{"formula": "Si(100)-(2×1):F with one F per dimer Si atom", "case": "one impact of a neutral 50 eV Ar atom, 0° incidence, line of flight 1.28 Å from F located 1.5 Å above the top and 1.26 Å from Si located at the top, surface temperature 0 K, at the frame of greatest force on the projectile", "xc": "r2SCAN molecular dynamics", "remark": "one trajectory, not a mean", "F_projectile [eV/Å]": 33.4, "internuclear distance between the projectile and the closest Si atom [Å]": 1.55, "depth of the incident particle beneath the highest host atom (negative when above) [Å]": 0.03, "projectile KE [eV]": 17.05}
{"formula": "rearranged form of bare β-Si3N4(0001)", "case": "one impact of a neutral 5 eV H atom, incident along the normal, aimed at a point 0.1 Å from the highest Si atom, on a line that passes 0.10 Å from Si 0.6 Å below the top and 1.66 Å from N at the top, slab at 0 K, at the moment of the greatest force on the projectile", "xc": "r2SCAN molecular dynamics", "remark": "one trajectory, not a mean", "F_projectile [eV/Å]": 25.5, "internuclear distance between the projectile and the closest Si atom [Å]": 1.02, "depth of the incident particle beneath the highest host atom (negative when above) [Å]": -0.40, "projectile KE [eV]": 0.08}
{"formula": "p(2×2) asymmetric-dimer model of clean Ge(100)", "case": "one impact of a neutral 15 eV Ar atom, normal incidence, b = 1.00 Å and 1.57 Å to Ge atoms at 1.6 Å and 3.0 Å below the top respectively, Ts = 0 K, taken at maximum projectile force", "xc": "r2SCAN molecular dynamics", "remark": "one trajectory, not a mean", "F_projectile [eV/Å]": 16.1, "internuclear distance between the projectile and the closest Ge atom [Å]": 1.87, "depth of the incident particle beneath the highest host atom (negative when above) [Å]": 0.30, "projectile KE [eV]": 6.40}
{"formula": "Si0.5Ge0.5(100)-(2×1), with one Cl on each dimer atom", "case": "one impact of a neutral 35 eV Ar atom, incident along the normal, aimed at a point 0.1 Å from the highest atom, which is Cl, on a line that passes 0.10 Å from Cl 2.0 Å above the top and 0.75 Å from Ge at the top, slab at 0 K, at the moment of the greatest force on the projectile", "xc": "r2SCAN molecular dynamics", "remark": "one trajectory, not a mean", "F_projectile [eV/Å]": 53.0, "internuclear distance between the projectile and the closest Cl atom [Å]": 1.45, "depth of the incident particle beneath the highest host atom (negative when above) [Å]": -3.27, "projectile KE [eV]": 9.86}
{"formula": "fluorinated (-111) facet of m-HfO2 carrying 18.3 F per nm²", "case": "one impact of a neutral 50 eV Ar atom, incident at 75° from the normal, on a line that passes 0.66 Å from F 1.8 Å above the top and 1.29 Å from F 1.0 Å above the top, slab at 0 K, at the moment of the greatest force on the projectile", "xc": "r2SCAN molecular dynamics", "remark": "one trajectory, not a mean", "F_projectile [eV/Å]": 33.2, "internuclear distance between the projectile and the closest F atom [Å]": 1.49, "depth of the incident particle beneath the highest host atom (negative when above) [Å]": -2.83, "projectile KE [eV]": 33.92}
{"formula": "GaN(10-10) surface without adsorbates", "case": "one impact of a neutral 15 eV Ar atom, normal incidence, impact line 1.79 Å from a top N atom and 1.80 Å from a Ga atom 0.3 Å below the top, slab at 0 K, at peak force on the projectile", "xc": "r2SCAN molecular dynamics", "remark": "one trajectory, not a mean", "F_projectile [eV/Å]": 16.4, "internuclear distance between the projectile and the closest Ga atom [Å]": 1.88, "depth of the incident particle beneath the highest host atom (negative when above) [Å]": -0.41, "projectile KE [eV]": 3.21}
{"formula": "bare non-crystalline InGaZnO4", "case": "one impact of a neutral 25 eV Ar atom, at normal incidence, lateral offsets 1.57 Å from Ga (1.9 Å down from the top) and 1.76 Å from O (2.2 Å down from the top), surface at 0 K, at F_max on the projectile", "xc": "r2SCAN molecular dynamics", "remark": "one trajectory, not a mean; a learned potential made the glass", "F_projectile [eV/Å]": 17.2, "internuclear distance between the projectile and the closest Ga atom [Å]": 1.82, "depth of the incident particle beneath the highest host atom (negative when above) [Å]": 1.38, "projectile KE [eV]": 18.94}
{"formula": "α-quartz SiO2(0001) (9.7 geminal silanols per nm²) with 6.3 OH per nm² replaced by F", "case": "one impact of a neutral 50 eV Ar atom, incident along the normal, aimed at a point 0.1 Å from the highest Si atom, on a line that passes 1.10 Å from F 0.1 Å above the top and 1.50 Å from O 0.4 Å below the top, slab at 0 K, at the moment of the greatest force on the projectile", "xc": "r2SCAN molecular dynamics", "remark": "one trajectory, not a mean", "F_projectile [eV/Å]": 53.9, "internuclear distance between the projectile and the closest Si atom [Å]": 1.48, "depth of the incident particle beneath the highest host atom (negative when above) [Å]": -0.30, "projectile KE [eV]": 12.58}